{"formula": "Al₃GaZn₆O₁₂", "sg": "Cm", "xc": "DFT (LDA)", "remark": "doubtful: it includes the strain energy of another functional's geometry", "formation energy per atom [eV atom⁻¹]": -2.29}
{"formula": "ZrHf₂S₄Se₂", "sg": "Cm", "xc": "r2SCAN+D3(BJ)", "formation energy per atom [eV atom⁻¹]": -1.78}
{"formula": "TiNbCa₂O₆", "sg": "P4/mmm", "xc": "r2SCAN+rVV10", "remark": "doubtful: it includes the strain energy of another functional's geometry", "formation energy per atom [eV atom⁻¹]": -3.29}
{"formula": "ZrHfSe₃Te", "sg": "Pm", "xc": "r2SCAN+rVV10", "remark": "doubtful: it includes the strain energy of another functional's geometry", "formation energy per atom [eV atom⁻¹]": -1.41}
{"formula": "wurtzite AlSb", "sg": "P63mc", "xc": "PBE+D2", "remark": "doubtful: it includes the strain energy of another functional's geometry", "formation energy per atom [eV atom⁻¹]": -0.11, "experiment": "AlSb (cubic, F-43m): formation enthalpy -50.2 kJ/mol (298 K)"}
{"formula": "TiTl₂F₆", "sg": "P3̄m1", "xc": "MS2", "remark": "doubtful: it includes the strain energy of another functional's geometry", "formation energy per atom [eV atom⁻¹]": -2.63}
{"formula": "CaFCl", "sg": "P6₃/mmc", "xc": "PBE+D3(BJ)", "remark": "doubtful: it includes the strain energy of another functional's geometry", "formation energy per atom [eV atom⁻¹]": -3.36}
{"formula": "TiFeB2", "sg": "Pmn21", "xc": "DFT-PBE", "remark": "not the ground state", "formation energy per atom [eV atom⁻¹]": -0.62}